First-principles data

* reaction Ir(CH2CHCHCH)(Cp)* → Ir(Cp)* + CH2CHCHCH* on Ir(100): rev-vdW-DF2 Ir-C distance in the transition state (breaking bond) 2.84 Å, magnitude of the transition state's imaginary frequency (rigid slab) 57 cm-1, net Bader charge on the adsorbate in the transition state 0.10 e, zero-point correction to the forward barrier -0.04 eV